| Formula | Symmetry | Case | Method | Remark | Substitution energy [eV] |
|---|---|---|---|---|---|
| La₂CuSi₃ | P6̄m2 | Ba-for-La substitution, 1 of 8 replaced | PBE | doubtful: it includes the strain energy of another functional's geometry | 1.31 |
| PbSnSSe | R3m | Bi substituting for Sn, 1 in 7 | LDA | doubtful: it includes the strain energy of another functional's geometry | 0.63 |
| ordered In₀.₅Ga₀.₅N | P4̄m2 | Sn-for-In substitution, -0.5% biaxial strain in the (001) plane (indexed on the ordered cell), 1 in 8 | PBE | doubtful: it includes the strain energy of another functional's geometry | 0.50 |
| IrPt | Pmmn | Cu-for-Pt substitution, 1 of 16 replaced | PBEsol | - | -0.08 |
| Si2CGe | P3m1 | Ga substituting for Si (3-fold site), 1 in 18 | PET-OMat-S (machine-learned potential) | - | -0.84 |
| cubic Na₃Bi | - | Te-for-Bi substitution, 1 of 8 replaced | PBE+D3 | - | -0.96 |
| orthorhombic OsB₂ | - | Fe-for-Os substitution, 1 of 8 replaced | PET-OMat-S (machine-learned potential) | - | -0.17 |
| HgZn₅SeTe₅ | P3m1 | Ga-for-Zn substitution (site 2 of 5), 1 of 15 replaced | RPBE | doubtful: it includes the strain energy of another functional's geometry | 0.52 |
| YSb | F4̄3m | Zr-for-Y substitution, 1 of 16 replaced | SevenNet-l3i5 (machine-learned potential) | - | 0.71 |
| ordered CdSnAs₀.₅P₁.₅ | C2 | Al-for-Cd substitution, 1 of 8 replaced | r2SCAN | doubtful | -0.02 |
| B3 ZnO | - | Al-for-Zn substitution, 1 of 16 replaced | PBEsol | - | -3.06 |
| cubic BaSnO3 | Pm-3m | Ti substituting for Sn, 1 in 8 | PBE | doubtful: it includes the strain energy of another functional's geometry | -5.26 |
| R8 Ge | R3̄ | B at a substitutional site (site 2 of 2), 1 of 32 replaced | vdW-DF-C09 | doubtful: it includes the strain energy of another functional's geometry | 1.08 |
| ordered Ga₀.₂Al₀.₈P | I4̄ | Si-for-P substitution (next to 4 Al), 1 of 15 replaced | r2SCAN | doubtful: it includes the strain energy of another functional's geometry | 3.09 |
| ordered MoSeTe₀.₂₅S₀.₇₅ | Cm | Sb-for-Se substitution (site 1 of 4), 1 of 8 replaced | PET-OMat-S+D3(BJ) (machine-learned potential) | - | 1.56 |
| TiSn2S6 | P-3m1 | Sb substituting for Sn, 1 in 8 | r2SCAN+D3(BJ) | - | 1.16 |
| In2AlN3 | P3m1 | Pb substituting for Al (site 2 of 2), 1 in 6 | PET-OMat-S (machine-learned potential) | - | 3.76 |
| NbMoB₄ | P6/mmm | Ta-for-Nb substitution, 1 of 4 replaced | PBEsol | - | 0.23 |
| chalcopyrite MgSiAs₂ | - | Te-for-As substitution, 1 of 16 replaced | rSCAN | doubtful: it includes the strain energy of another functional's geometry | 1.27 |
| InGaPAs | Pmm2 | Pb substituting for In, under -1% of biaxial strain in the (001) plane ({001} on the underlying tetragonal axes), 1 in 8 | PBEsol | doubtful: it includes the strain energy of another functional's geometry | 1.47 |
| YB₆ | Pm3̄m | Lu-for-Y substitution, 1 of 8 replaced | PET-MAD-S 1.6 (machine-learned potential) | - | 0.74 |
| orthorhombic Sb2Se3 | Pnma | I substituting for Se (3-fold site), 1 in 24 | r2SCAN+D3(BJ) | - | 0.38 |
| InAlPSb | R3m | Si substituting for P, 1 in 7 | WC | doubtful: it includes the strain energy of another functional's geometry | 1.48 |
| α-GaN | - | Mn-for-Ga substitution, 1 of 18 replaced | MACE-MPA-0 (machine-learned potential) | - | 1.36 |
| Ta₂NbN₃ | P6̄ | Pb-for-Ta substitution (3-fold site), 1 of 12 replaced | PET-MAD-S 1.6 (machine-learned potential) | - | 5.13 |
| C15 TiCo2 | Fd-3m | Pd substituting for Co, 1 in 16 | LDA | doubtful: it includes the strain energy of another functional's geometry | 0.59 |
| ordered LiTa₀.₅Nb₀.₅O₃ | R3 | Zn-for-Li substitution (site 1 of 2), 1 of 8 replaced | PBEsol | - | 2.94 |
| MgSi | P1̄ | Zn-for-Mg substitution (site 2 of 3), 1 of 18 replaced | PET-OMat-S (machine-learned potential) | - | 0.74 |
| SnOS | P2₁3 | Zr-for-Sn substitution, 1 of 8 replaced | PBE | doubtful: it includes the strain energy of another functional's geometry | -5.47 |
| ordered Ta₀.₅Nb₀.₅C | P6̄m2 | Ru-for-Ta substitution (site 1 of 2), 1 of 9 replaced | MACE-MPA-0 (machine-learned potential) | - | 2.69 |
| GeO₂ | C2/m | Nb-for-Ge substitution (5-fold site), 1 of 12 replaced | PBE | - | -3.02 |
| BiSeI | Pnma | Pb-for-Bi substitution, 1 of 8 replaced | PBE | - | 0.61 |